First-principles data

Q: What does r2SCAN+SOC give for the (110) surface of W-Ir-Al compound WIr$_{2}$Al in P4/mmm (4.0 Å film)?
A: The density of states within about 0.2 eV of the Fermi level is 0.832 states/eV per atom.

Task: estimate the HISS result for the (001) surface of nickel germanide (Ni$_{3}$Ge$_{4}$) in C2/m (14.0 Å film).
Answer: density of states within about 0.2 eV of the Fermi level 0.362 states/eV per atom

Task: estimate the MS-B86bl result for the (100) surface of Mg-Y-Al compound MgYAl$_{4}$ in Immm (6.7 Å film) (remark: doubtful).
Answer: density of states within about 0.2 eV of the Fermi level 0.446 states/eV per atom

Task: estimate the GGA-PBEsol result for the (100) surface of Ti-In compound Ti$_{2}$In$_{5}$ in P4/mbm (14.9 Å film).
Answer: density of states within about 0.2 eV of the Fermi level 0.911 states/eV per atom